With HSE06+D3, we obtain for rhombohedral S (at 0.5 GPa) a change in cell volume of -6.529 %.
With r2SCAN, we obtain for TiMoCN in P4mm a volumetric mass density of 7.046 g/cm3, a mean nearest-neighbor separation of 2.121 Å, a lattice parameter along the a axis of 3.043 Å, a c-axis length of 8.644 Å and an average of the 6 shortest interatomic distances from the Mo site of 2.156 Å.
Calculations on Hf2S in P63/mmc (-1.2% uniaxial strain along [11-20]) with SCAN (remark: doubtful) yield an electronic density of states near the Fermi level (within about 0.2 eV) of 0.451 states/eV per atom.
Calculations on InY2Ag in P4/mmm with PET-MAD-S 1.6 (machine-learned potential) yield a second-order elastic constant C44 of 35.40 GPa, an isotropic Poisson ratio (VRH) of 0.307, a longitudinal wave velocity of the polycrystalline aggregate of 3.801 km/s, a S-wave velocity of the polycrystalline material of 2.004 km/s and a Debye temperature derived from elastic moduli of 227.2 K.
With r2SCAN, we obtain for Nb2Mo4IrGa in Pm an average of the 12 shortest interatomic distances from the Ga site of 2.806 Å.
With PBEsol, we obtain for In4AlNSb4 in R3m (remark: without LO-TO splitting) a highest-frequency Γ mode without LO–TO splitting of 503 cm-1.
Calculations on CuSiPS in R3m with PBEsol (remark: without LO-TO splitting) yield a highest-frequency Γ mode without LO–TO splitting of 562 cm-1.
With SevenNet-0 (machine-learned potential), we obtain for ZnCdH2O2F2 in Pm a cell volume per atom of 10.7 Å³ per atom.